Calculated properties

With HSE, we obtain for As on Zr's site in monoclinic ZrO2 [P21/c] (in its lowest form at each charge) (remark: not checked against measurements) a change in formation energy at a hydrostatic volume change of -1.5% (charge -1, Fermi level at the valence band top) of 119 meV, a change in formation energy at a hydrostatic volume change of +1.5% (charge -1, Fermi level at the valence band top) of -99 meV, a change in formation energy at -2% biaxial strain in the (001) plane (charge -1, Fermi level at the valence band top) of 193 meV, a change in formation energy at +2% biaxial strain in the (001) plane (charge -1, Fermi level at the valence band top) of -203 meV, a change in formation energy at -1% strain under uniaxial stress along [100] (charge -1, Fermi level at the valence band top) of 82 meV and a change in formation energy at +1% strain under uniaxial stress along [100] (charge -1, Fermi level at the valence band top) of -84 meV.
With r2SCAN on HSE06 geometries, we obtain for a substitutional Os impurity at the Ga site in IGZO [P2/m, no. 10] (Ga/Zn order: rows, defect charge: +2, electron spin S: 1/2, approx. point group: Cs) a net spin on all the Ga atoms of 0.00 electrons, a net spin on all the In atoms of 0.01 electrons, a net spin on all the O atoms of 0.34 electrons, a net spin on all the Os atoms of 0.64 electrons and a net spin on all the Zn atoms of 0.01 electrons.
Calculations on wurtzite GaN co-doped with Li (8.33% of cation sites) and Hf (16.7% of cation sites) (fully relaxed, single Ga36Hf8Li4N48 SQS) with HSE (remark: not checked against measurements) yield a longitudinal sound speed along c at open circuit of 6.44 km/s.
Calculations on dissociative electron ionisation of isolated Mo(CO)2(PH3) (products: Mo(CO)(PH3), CO⁺, 2 e⁻) with r2SCAN-D4//ωB97X-D3(BJ) (remark: not checked against measurements; a ground state's spin is unsure) yield a thermochemical threshold energy at 0 K of 16.63 eV.